Computed values

| compound | case | method | remark | result |
|---|---|---|---|---|
| the reaction Si2Cl6* → SiCl2SiCl3* + Cl* on Si-terminated C54-TiSi2(111) precovered with 13.2 F per nm² | 1.36 nm² cell | harmonic transition-state theory on rev-vdW-DF2 | this method missed its lab check on clean surfaces' barriers; the layer has a lower arrangement that the search missed; the surface itself rearranges; counts from the reactant's rearranged layer; the top may be too high, as its layer is in a higher form than the reactant's; the search may have missed a lower arrangement of the layer; may include a further rebuilding of the surface; the layer is metastable; the barrier may be too low, as DFT didn't follow the whole path; may be too fast, as any rise to the separated fragments isn't counted | log10 of the reaction probability per collision from the gas (300 °C, if the layer doesn't block it) -11.8 |
| decomposition of surface-bound CH3CHCH2 to surface-bound CH2CHCH2 and H on Si-terminated IrSi(011) (b < a < c) bearing an Si precoverage of 15.3 per nm² | lateral cell area: 1.57 nm² | harmonic transition-state theory on RPBE//rev-vdW-DF2 | the barrier may be too high, as the path starts above the reactants' lowest state; the layer is metastable | log10 of the reaction probability per collision from the gas (300 °C) -8.0 |
| dissociation of adsorbed MoOCl4 into adsorbed MoCl4 and O on CO-precovered Mo(321) (7.2 CO per nm²) | lateral cell area: 1.11 nm² | harmonic transition-state theory on optB88-vdW//rev-vdW-DF2 | the same calculation in rev-vdW-DF2 missed its lab check on clean surfaces' barriers; the saddle has no imaginary mode on a rigid slab; the layer rearranges into a higher form than its reference, and a lower one may exist; any barrier to entering the layer is left out; may be too fast, as any rise to the separated fragments isn't counted; further bonds break past the saddle | log10 of the reaction probability per collision from the gas (300 °C, if the layer doesn't block it) 0.0 |
| reaction Sc(Me-amd)Cp2* → ScCp2* + Me-amd* on Al/Sc-terminated Al3Sc(111) precovered with 10.3 Sc per nm² | 2.03 nm² cell, Me-amd: N,N'-dimethylacetamidinate | harmonic transition-state theory on optB88-vdW//rev-vdW-DF2 | the same calculation in rev-vdW-DF2 missed its lab check on clean surfaces' barriers; the barrier may be far too high, as the path may not begin at the reactant's lowest pose; may be too fast, as any rise to the separated fragments isn't counted | log10 of the reaction probability per collision from the gas (300 °C) 0.0 |